Simulation summary

When a hydrogen interstitial defect (H_i) in Cu4Zr7S16 (R3m, #160) is calculated with r²SCAN with HSE06 band edges, the (+/0) CTL above the VBM is 1.08 eV and the (+/0) CTL below the CBM is 0.01 eV. We ran r²SCAN+rVV10 with HSE06 band edges on a fluorine-for-sulfur substitution (F_S) in B1 strontium monosulfide and found that its (+/0) CTL above the VBM is 3.39 eV and its (+/0) CTL below the CBM is 0.05 eV. When the yttrium self-interstitial (Y_i) in yttrium oxide fluoride (Pnma, #62) is calculated with DD-RSH-CAM, the (3+/2+) CTL above the VBM is 5.65 eV, the (3+/2+) CTL below the CBM is 2.86 eV, the (2+/+) CTL above the VBM is 5.95 eV, the (2+/+) CTL below the CBM is 2.56 eV, the (+/0) CTL above the VBM is 7.25 eV and the (+/0) CTL below the CBM is 1.26 eV. We ran DD-RSH-CAM on the sodium vacancy (V_Na) in Na3Sn2ClF6 (R-3c, #167) (12c site (0, 0, 0.18)) and found that its (+/−) CTL above the VBM is 2.95 eV and its (+/−) CTL below the CBM is 2.89 eV. We ran DFT-HSE06 on a niobium-for-zirconium substitution neighboring a carbon-for-oxygen substitution (Nb_Zr–C_O) in m-zirconium(IV) oxide (remark: the host may rearrange around C_O–Nb_Zr(+5); C_O–Nb_Zr(+5) may not be converged) and found that its (5+/3+) CTL above the VBM is 2.34 eV and its (5+/3+) CTL below the CBM is 2.86 eV. We ran r²SCAN with HSE06 band edges on a mercury-on-magnesium antisite defect (Hg_Mg) in Mg3HgS4 (P-43m, #215) and found that its (2+/0) CTL above the VBM is 0.39 eV and its (2+/0) CTL below the CBM is 2.58 eV. When Li on Zn's site in Ba2ZnBi2 (Ibam) is calculated with DD-RSH-CAM, the (0/−) CTL above the VBM is 0.01 eV and the (0/−) CTL below the CBM is 0.57 eV. When a zinc-for-copper substitution (Zn_Cu) in Cu2MgSiSe3S (Cm, #8) is calculated with DFT-HSE06 (remark: further charges may be stable), the (+/0) CTL above the VBM is 2.19 eV and the (+/0) CTL below the CBM is 0.03 eV. We ran DFT-HSE06 on a tungsten-for-tantalum substitution (W_Ta) in Mg2TaN3 (C2/m, #12) (remark: further charges may be stable) and found that its (+/0) CTL above the VBM is 1.80 eV, its (+/0) CTL below the CBM is 0.34 eV, its (0/−) CTL above the VBM is 2.01 eV and its (0/−) CTL below the CBM is 0.12 eV. We ran r²SCAN with HSE06 band edges on F on O's site in MgAl2O4 spinel (Fd-3m) (remark: further charges may be stable) and found that its (+/−) CTL above the VBM is 6.96 eV and its (+/−) CTL below the CBM is 0.22 eV. When Ag vacancy in Ag2CdGeTeSe3 (Cm) is calculated with DFT-HSE06, the (0/−) CTL above the VBM is 0.03 eV and the (0/−) CTL below the CBM is 0.66 eV. When a manganese-for-tantalum substitution (Mn_Ta) in KNaNdTaO5 (P4/nmm, #129) is calculated with DFT-HSE06 (remark: further charges may be stable; 4f levels left out), the (+/0) CTL above the VBM is 0.75 eV, the (+/0) CTL below the CBM is 4.22 eV, the (0/−) CTL above the VBM is 1.56 eV, the (0/−) CTL below the CBM is 3.41 eV, the (−/2−) CTL above the VBM is 3.42 eV and the (−/2−) CTL below the CBM is 1.55 eV. We ran DFT-r2SCAN on the oxygen vacancy neighboring a scandium-for-hafnium substitution (V_O–Sc_Hf) in ferroelectric orthorhombic hafnium(IV) oxide and found that its (2+/+) CTL above the VBM is -0.23 eV, its (+/0) CTL above the VBM is 3.26 eV, its (0/−) CTL above the VBM is 3.55 eV and its (−/3−) CTL above the VBM is 4.72 eV. We ran DFT-HSE06 on Ho on Sr's site in Ba3SrZn2W2O12 (R3m) (remark: further charges may be stable; 4f levels left out) and found that its (+/0) CTL above the VBM is 3.89 eV and its (+/0) CTL below the CBM is 0.59 eV. When a lithium-for-zinc substitution (Li_Zn) in ZnAl2GeN4 (I-42m, #121) is calculated with DD-RSH-CAM (remark: further charges may be stable), the (0/−) CTL above the VBM is 1.41 eV and the (0/−) CTL below the CBM is 3.47 eV. When a carbon divacancy (V_C–V_C) in 4H-carborundum is calculated with DFT-HSE06, the (4+/3+) CTL above the VBM is 0.37 eV, the (4+/3+) CTL below the CBM is 2.77 eV, the (3+/2+) CTL above the VBM is 0.44 eV, the (3+/2+) CTL below the CBM is 2.70 eV, the (2+/+) CTL above the VBM is 1.28 eV and the (2+/+) CTL below the CBM is 1.86 eV. We ran r²SCAN with HSE06 band edges on the selenium vacancy (V_Se) in wurtzite beryllium selenide (P6_3mc, #186) (remark: further charges may be stable) and found that its (2+/+) CTL above the VBM is 1.66 eV, its (2+/+) CTL below the CBM is 2.47 eV, its (+/0) CTL above the VBM is 1.71 eV, its (+/0) CTL below the CBM is 2.41 eV, its (0/2−) CTL above the VBM is 3.31 eV and its (0/2−) CTL below the CBM is 0.81 eV. When F on Te's site in chalcopyrite CuGaTe2 (I-42d) is calculated with r²SCAN+rVV10 with HSE06 band edges (remark: further charges may be stable), the (+/−) CTL above the VBM is 0.56 eV, the (+/−) CTL below the CBM is 0.83 eV, the (−/3−) CTL above the VBM is 1.28 eV and the (−/3−) CTL below the CBM is 0.11 eV. When the hydrogen vacancy (V_H) in K2MgH4 (I4/mmm, #139) (Wyckoff position 4e at (0, 0, 0.15)) is calculated with DD-RSH-CAM, the (+/0) CTL above the VBM is 3.71 eV, the (+/0) CTL below the CBM is 2.40 eV, the (0/−) CTL above the VBM is 5.11 eV and the (0/−) CTL below the CBM is 1.00 eV. We ran DD-RSH-CAM on Se vacancy in CdGaSbSe (R3m) and found that its (2+/0) CTL above the VBM is 0.36 eV and its (2+/0) CTL below the CBM is 0.78 eV. When a boron-for-silicon substitution neighboring a boron-for-silicon substitution (B_Si–B_Si) in alpha-quartz silicon(IV) oxide (P3_221, #154) is calculated with DFT-HSE06, the (−/2−) CTL above the VBM is 3.93 eV and the (−/2−) CTL below the CBM is 3.85 eV. We ran r²SCAN with HSE06 band edges on interstitial O in Ba2AlNbO6 (Fm-3m) and found that its (2+/+) CTL above the VBM is 0.28 eV, its (2+/+) CTL below the CBM is 4.21 eV, its (+/0) CTL above the VBM is 0.94 eV, its (+/0) CTL below the CBM is 3.55 eV, its (0/−) CTL above the VBM is 3.53 eV and its (0/−) CTL below the CBM is 0.96 eV. When Li on Cd's site in CdGaPS (R3m) is calculated with DD-RSH-CAM (remark: further charges may be stable), the (0/−) CTL above the VBM is 0.40 eV and the (0/−) CTL below the CBM is 1.97 eV. When N on S's site in AgNiSbS3 (P212121) (site 4a at 0.16 0.12 0.91) is calculated with DFT-HSE06, the (+/−) CTL above the VBM is 0.38 eV and the (+/−) CTL below the CBM is 1.34 eV.